First-principles data

monoclinic HfO2, Sn_Hf-Y_Hf pair, charge 0, spin 1/2, about C1 symmetry, nucleus: O with 3 Hf at 2.05 to 2.13 Å, 2.74 Å from the atom with the most spin
functional: r2SCAN on HSE06 geometries
remark: in a test radical the isotropic part was over 25% off the all-electron value
isotropic ¹⁷O hyperfine coupling a: -4.75 MHz
axial ¹⁷O hyperfine coupling b (A∥ = a + 2b): -5.45 MHz

wet-etch step in which aqueous HF2⁻ cleaves the SiC or SiCO model cluster SiF3-CH2Si(OH)3 at the Si-C bond, 3 further explicit waters, etchant at 1 mol/L, associative path
functional: r2SCAN-D4/SMD//B3LYP-D4
remark: this method missed its lab check
Gibbs energy of the reactant complex relative to the separated reactants (25 °C): -0.3 kJ/mol
Gibbs energy of the first transition state relative to the separated reactants (Si-F forms and H transfer, 25 °C): 8.6 kJ/mol
Gibbs energy of the first intermediate relative to the separated reactants (adduct, 25 °C): -16.8 kJ/mol
Gibbs energy of the second transition state relative to the separated reactants (Si-F forms and H transfer, 25 °C): 19.4 kJ/mol
Gibbs energy of the second intermediate relative to the separated reactants (adduct, 25 °C): 3.0 kJ/mol
Gibbs energy of the third transition state relative to the separated reactants (Si-C breaks and 3 H transfers, 25 °C): 76.0 kJ/mol

a-InGaZnO (In:Ga:Zn = 1:4:1), O atom (neighbours Zn at 1.91 Å (which has 4 O), In at 2.11 Å (5 O), In at 2.19 Å (6 O)), defect-free, quenched sample 4, 1 eV broadening, energy scale calibrated to ZnO's measured peak
functional: r2SCAN with half a core hole
remark: not checked against measurements; a learned potential made the glass
peak cross-section of the O K-edge absorption (1st of 4 peaks): 1.26 Mb
peak cross-section of the O K-edge absorption (2nd of 4 peaks): 0.78 Mb
peak cross-section of the O K-edge absorption (3rd of 4 peaks): 0.78 Mb
peak cross-section of the O K-edge absorption (4th of 4 peaks): 0.49 Mb

clean, distorted cubic TaN(100) surface, C atom (bonded to 2 H, C and S) of intact adsorbed BuSH, coverage 0.65 per nm²
functional: PBEsol ΔSCF on r2SCAN+rVV10 geometries
remark: its lab check passed, but had no case like this; the thin slab distorts; the surface is metastable, as it has a lower form; the slab is probably too thin, so it may be 0.4 eV off
core-level C 1s binding energy (from the Fermi level, calibrated to one measured line): 286.10 eV